Calculated properties

* Ba5Fe2Po2O6 [I4/mmm]: r2SCAN calculated energy band gap 0.0 eV
* F6NaRh [R-3]: r2SCAN total magnetic moment per atom 0.2 μB/atom
* CaMn4O5 [R-3m]: r²SCAN+U volume 11 Å³ per atom
* Ho5In3 [I4/m]: r2SCAN (remark: 4f moments left out; the magnetic order is undecided) site magnetic moment (max.) 0.73 Bohr magnetons, magnetisation μ_0M 0.06 T, magnitude of the spin polarisation P at the Fermi energy 25 %
* BaTe2 [I4/mcm]: HSE06 calculated energy band gap 1.1 eV
* ordered Cs0.5Na0.5MnAs [P4/nmm], transition: Néel: r²SCAN+rVV10 fit to orders, Monte Carlo Néel temperature from energy mapping 477 K
* InThF7 [Pmmm]: HSE06 volume 17 Å³ per atom
* CeCo2Ge2 [I4/mmm]: r2SCAN formation enthalpy -0.5 eV atom⁻¹
* CaIn [Pm-3m]: r2SCAN modulus of rigidity 20.5 GPa, elastic modulus 52 GPa
* B6Ba2MgO12 [R-3m]: r2SCAN density 4.29 g/cm³, decomposition energy (negative if stable) 13 meV per atom, cohesive energy E_c 6.52 eV atom⁻¹
* As2CuIn3Se2 [Pm]: HSE06 calculated smallest direct gap 0.37 eV
* CuO4Rh2 [Fd-3m]: PBE density 6.97 g/cm³, decomposition energy (negative if stable) 33 meV per atom, cohesive energy E_c 4.59 eV atom⁻¹, D(E_F) 0.98 per eV per atom
* C4Gd [C2/m]: r2SCAN density 5.88 g/cm³, cohesive energy E_c 7.05 eV atom⁻¹, D(E_F) 0.26 per eV per atom
* BeFeMo [Cmcm]: r2SCAN modulus of rigidity 115 GPa, elastic modulus 292 GPa
* rhombohedral TiF3 [R-3c], double counting: following, kelvin: 600: PBEsol+DMFT at 600 K proportion of states on the magnetic ions at the poorer edge of the DMFT band gap, defined as 0 if the gap is absent or set by a broad band 93 %
* Ru2TaZr [Fm-3m]: r2SCAN calculated energy band gap 0.0 eV